{"compound": "(110)-oriented molybdenum with 14.3 × 10¹⁴ nitrogen atoms/cm² added to its bare surface", "system": "recoil ejection of N from the surface, kick along the outward normal to the N atom, which has 2 N-Mo bonds to the surface and is outermost, 0.84 nm² cell at 0 K, one trajectory after a recoil of 8.372 eV", "method": "r2SCAN molecular dynamics", "rise of the N (at 5.23 fs) [Å]": 0.53, "rise of the N (at 11.66 fs) [Å]": 1.06, "rise of the N (at 19.66 fs) [Å]": 1.58, "rise of the N (at 29.15 fs) [Å]": 2.07, "rise of the N (at 39.94 fs) [Å]": 2.54, "rise of the N (at 53.88 fs) [Å]": 3.05}